{"compound": "Hf3P2S3", "space_group": "P-62m, hexagonal", "method": "MACE-MPA-0 (machine-learned potential)", "polycrystalline shear modulus in the Voigt-Reuss-Hill approximation [GPa]": 26.38, "Hill-averaged Young's modulus [GPa]": 72.84, "stiffness matrix element C11 [GPa]": 205.8, "stiffness matrix element C12 [GPa]": 92.72, "stiffness matrix element C13 [GPa]": 37.16, "stiffness matrix element C33 [GPa]": 181.6}